DFT results

YGeI (space group P-3m1), compare: mixture by LDA against the same mixture → energy in LDA above the mixture of its competing phases 29 meV per atom
ScZrPt2 (space group Fm-3m), compare: mixture by LDA against the same mixture → energy in LDA above the mixture of its competing phases 101 meV per atom
Sr(N3)2 (strontium diazide) (space group Fddd), compare: mixture by LDA against the same mixture → energy in LDA above the mixture of its competing phases -76 meV per atom
ZrV2H3 (space group R-3m), compare: mixture by LDA against the same mixture → energy in LDA above the mixture of its competing phases 70 meV per atom
K2Se5 (dipotassium pentaselenide) (space group Cmcm), compare: mixture by LDA against the same mixture → energy in LDA above the mixture of its competing phases -23 meV per atom
PbBiTe (space group P3m1), compare: mixture by LDA against the same mixture → energy in LDA above the mixture of its competing phases 244 meV per atom
Co2CrO6 (space group C2/m), compare: mixture by LDA against the same mixture → energy in LDA above the mixture of its competing phases -7 meV per atom
211 MAX phase Zr2AlC, compare: mixture by LDA against the same mixture → energy in LDA above the mixture of its competing phases 25 meV per atom
YNi2RhPt2 (space group Cmmm), compare: mixture by LDA against the same mixture → energy in LDA above the mixture of its competing phases 17 meV per atom
NiCu5Al6 (space group P-3m1), compare: mixture by LDA against the same mixture → energy in LDA above the mixture of its competing phases 61 meV per atom
Be2SiS4 (space group I-42m), compare: mixture by LDA against the same mixture → energy in LDA above the mixture of its competing phases 19 meV per atom
Fe2B3 (space group P63/mmc), compare: mixture by LDA against the same mixture → energy in LDA above the mixture of its competing phases 24 meV per atom